Computed values

We ran r²SCAN+U on trigonal MgNi2F6 in #162 (for T = 600 K) and found that its lattice thermal conductivity (a) is 5.5 W/(m K), its lattice thermal conductivity (b) is 5.5 W/(m K) and its lattice thermal conductivity (c) is 4.5 W/(m K).

When tavorite-type V(PO4)F (for T = 600 K) is calculated with r²SCAN+U, the lattice thermal conductivity (a) is 6.0 W/(m K), the lattice thermal conductivity (b) is 2.6 W/(m K) and the lattice thermal conductivity (c) is 5.4 W/(m K).

We ran r²SCAN+U on monoclinic Ca2CrNbO6 in #14 (for T = 600 K) and found that its lattice thermal conductivity is 3.8 W/(m K), its isotopically pure lattice thermal conductivity is 3.8 W/(m K), its lattice thermal conductivity in 100 nm grains is 3.2 W/(m K), its lattice thermal diffusivity is 1.1 mm²/s, its isochoric heat capacity is 3.36 MJ/(m³ K) and its heat capacity weighted anharmonic linewidth percent of frequency is 4.0.

We ran r²SCAN+rVV10 on monoclinic ThTe3 in #11 (for T = 300 K) and found that its lattice thermal conductivity (a) is 2.2 W/(m K), its lattice thermal conductivity (b) is 2.9 W/(m K) and its lattice thermal conductivity (c) is 0.55 W/(m K).

We ran DFT-r2SCAN on monoclinic CaHfSi2O7 in #5 (for T = 600 K) and found that its lattice thermal conductivity (a) is 1.9 W/(m K), its lattice thermal conductivity (b) is 1.5 W/(m K) and its lattice thermal conductivity (c) is 2.2 W/(m K).

We ran r²SCAN+rVV10 on monoclinic Sr3Y2UP6 in #12 (for T = 300 K) and found that its lattice thermal conductivity is 8.8 W/(m K), its isotopically pure lattice thermal conductivity is 8.9 W/(m K), its lattice thermal conductivity in 100 nm grains is 4.7 W/(m K), its lattice thermal diffusivity is 5.8 mm²/s, its isochoric heat capacity is 1.53 MJ/(m³ K) and its heat capacity weighted anharmonic linewidth percent of frequency is 0.68.

We ran DFT-r2SCAN on trigonal Sr3Mg2Cu2P4 in #164 (for T = 300 K) and found that its lattice thermal conductivity is 4.2 W/(m K), its isotopically pure lattice thermal conductivity is 4.2 W/(m K), its lattice thermal conductivity in 100 nm grains is 3.1 W/(m K), its lattice thermal diffusivity is 2.4 mm²/s, its isochoric heat capacity is 1.76 MJ/(m³ K) and its heat capacity weighted anharmonic linewidth percent of frequency is 1.6.

When RbCr3S5 in C2/m (at 600 K) is calculated with DFT-r2SCAN, the lattice thermal conductivity (a) is 1.4 W/(m K), the lattice thermal conductivity (b) is 5.1 W/(m K) and the lattice thermal conductivity (c) is 2.3 W/(m K).

When monoclinic Pr2Ta2O7Cl2 in #12 (for T = 600 K) is calculated with DFT-r2SCAN, the lattice thermal conductivity (a) is 2.3 W/(m K), the lattice thermal conductivity (b) is 5.6 W/(m K) and the lattice thermal conductivity (c) is 2.3 W/(m K).

When trigonal AlSiO3 in #162 (for T = 300 K) is calculated with DFT-r2SCAN, the lattice thermal conductivity is 61 W/(m K), the isotopically pure lattice thermal conductivity is 61 W/(m K), the lattice thermal conductivity in 100 nm grains is 26 W/(m K), the lattice thermal diffusivity is 26 mm²/s, the isochoric heat capacity is 2.37 MJ/(m³ K) and the heat capacity weighted anharmonic linewidth percent of frequency is 0.54.

We ran r²SCAN+rVV10 on monoclinic Sr3AsP in #14 (for T = 600 K) and found that its lattice thermal conductivity is 0.88 W/(m K), its isotopically pure lattice thermal conductivity is 0.88 W/(m K), its lattice thermal conductivity in 100 nm grains is 0.76 W/(m K), its lattice thermal diffusivity is 0.68 mm²/s, its isochoric heat capacity is 1.30 MJ/(m³ K) and its heat capacity weighted anharmonic linewidth percent of frequency is 4.7.

We ran DFT-r2SCAN on BiRuTe in P21/c (at 600 K) and found that its lattice thermal conductivity is 5.2 W/(m K), its isotopically pure lattice thermal conductivity is 5.3 W/(m K), its lattice thermal conductivity in 100 nm grains is 3.2 W/(m K), its lattice thermal diffusivity is 3.0 mm²/s, its isochoric heat capacity is 1.73 MJ/(m³ K) and its heat capacity weighted anharmonic linewidth percent of frequency is 0.95.

When tetragonal Ba3Sc2O5F2 in #139 (for T = 300 K) is calculated with DFT-r2SCAN, the lattice thermal conductivity is 3.6 W/(m K), the isotopically pure lattice thermal conductivity is 3.6 W/(m K), the lattice thermal conductivity in 100 nm grains is 2.7 W/(m K), the lattice thermal diffusivity is 1.6 mm²/s, the isochoric heat capacity is 2.23 MJ/(m³ K) and the heat capacity weighted anharmonic linewidth percent of frequency is 3.4.

We ran DFT-r2SCAN on trigonal Na2PtC2 in #164 (for T = 300 K) and found that its lattice thermal conductivity is 9.0 W/(m K), its isotopically pure lattice thermal conductivity is 9.0 W/(m K), its lattice thermal conductivity in 100 nm grains is 6.6 W/(m K), its lattice thermal diffusivity is 4.8 mm²/s, its isochoric heat capacity is 1.86 MJ/(m³ K) and its heat capacity weighted anharmonic linewidth percent of frequency is 3.0.

We ran r²SCAN+U on monoclinic Zn2WO4 in #15 (for T = 300 K) and found that its lattice thermal conductivity is 1.6 W/(m K), its isotopically pure lattice thermal conductivity is 1.6 W/(m K), its lattice thermal conductivity in 100 nm grains is 1.4 W/(m K), its lattice thermal diffusivity is 0.67 mm²/s, its isochoric heat capacity is 2.44 MJ/(m³ K) and its heat capacity weighted anharmonic linewidth percent of frequency is 7.4.

When NaYGeO4 in Pnma (at 600 K) is calculated with DFT-r2SCAN, the lattice thermal conductivity (a) is 2.3 W/(m K), the lattice thermal conductivity (b) is 3.1 W/(m K) and the lattice thermal conductivity (c) is 2.5 W/(m K).

We ran r²SCAN+rVV10 on Rb4La3YS8 in R-3m (at 300 K) and found that its lattice thermal conductivity is 2.8 W/(m K), its isotopically pure lattice thermal conductivity is 2.8 W/(m K), its lattice thermal conductivity in 100 nm grains is 1.9 W/(m K), its lattice thermal diffusivity is 2.1 mm²/s, its isochoric heat capacity is 1.33 MJ/(m³ K) and its heat capacity weighted anharmonic linewidth percent of frequency is 2.0.

We ran r²SCAN+U on hexagonal Mn3SnO8 in #186 (for T = 600 K) and found that its lattice thermal conductivity (a) is 13 W/(m K), its lattice thermal conductivity (b) is 13 W/(m K) and its lattice thermal conductivity (c) is 9.6 W/(m K).

When GaCrSe3 in Cmc21 (at 600 K) is calculated with r²SCAN+rVV10, the lattice thermal conductivity (a) is 8.6 W/(m K), the lattice thermal conductivity (b) is 0.72 W/(m K) and the lattice thermal conductivity (c) is 6.1 W/(m K).

When rhombohedral Ba3CaPdO6 in #167 (for T = 300 K) is calculated with DFT-r2SCAN, the lattice thermal conductivity (a) is 4.5 W/(m K), the lattice thermal conductivity (b) is 4.5 W/(m K) and the lattice thermal conductivity (c) is 7.0 W/(m K).

We ran DFT-r2SCAN on rhombohedral Ba6Re2ON6 in #148 (for T = 300 K) (remark: metallic, and in good metals electrons carry most of the heat; the lattice part leaves out scattering by electrons, so may be too high) and found that its lattice thermal conductivity (a) is 1.8 W/(m K), its lattice thermal conductivity (b) is 1.8 W/(m K) and its lattice thermal conductivity (c) is 1.2 W/(m K).

When tetragonal CaSe2 in #140 (for T = 600 K) is calculated with DFT-r2SCAN, the lattice thermal conductivity is 1.6 W/(m K), the isotopically pure lattice thermal conductivity is 1.6 W/(m K), the lattice thermal conductivity in 100 nm grains is 1.4 W/(m K), the lattice thermal diffusivity is 0.97 mm²/s, the isochoric heat capacity is 1.67 MJ/(m³ K) and the heat capacity weighted anharmonic linewidth percent of frequency is 5.3.

We ran r²SCAN+U on trigonal FeGaRuO6 in #163 (for T = 600 K) (remark: metallic, and in good metals electrons carry most of the heat; the lattice part leaves out scattering by electrons, so may be too high) and found that its lattice thermal conductivity (a) is 2.8 W/(m K), its lattice thermal conductivity (b) is 2.8 W/(m K) and its lattice thermal conductivity (c) is 2.4 W/(m K).

When rhombohedral GdCuO2 in #166 (for T = 300 K) is calculated with DFT-r2SCAN, the lattice thermal conductivity is 17 W/(m K), the isotopically pure lattice thermal conductivity is 17 W/(m K), the lattice thermal conductivity in 100 nm grains is 7.6 W/(m K), the lattice thermal diffusivity is 7.9 mm²/s, the isochoric heat capacity is 2.14 MJ/(m³ K) and the heat capacity weighted anharmonic linewidth percent of frequency is 2.5.